Computed values

hybrid DFT (HSE06) run on amorphous InGaZnO4 of low density (5.53 g/cm³), O vacancy (charge +1; the missing O was bonded to 3 In; nearest metals In at 1.9 Å, In at 2.0 Å, In at 2.6 Å, Ga at 2.9 Å and In at 3.1 Å) (remark: not checked against measurements; a learned potential made the glass) finished: energy relative to the average of the two neighboring charge states (positive if this form is never stable) = 0.38 eV